Computed values

CaMg₂Sb₂ (P3̄m1, #164) (uniaxial strain ∥ [112̄0]: +0.5%) was studied in BLYP, where its calculated E_g equals 1.1 eV.
CoCuSn8 (C222) was studied in optPBE-vdW, where its formation energy per atom equals 0.0 eV per atom.
Pb₄HgSTe₄ (R3̄m, #166) was studied in PET-OMat-S (machine-learned potential) (remark: without LO-TO splitting), where its maximum zone-center phonon frequency (no LO-TO splitting) equals 170 cm-1.
Within PBEsol+DMFT, Mg2RuGa (P63/mmc) is found to have a maximum dynamically screened moment of a d shell in the paramagnetic state of 0.091 μ_B, a largest unscreened (instantaneous) d-shell local moment of 1.337 μ_B and a quasiparticle mass enhancement factor m*/m_b of 1.099.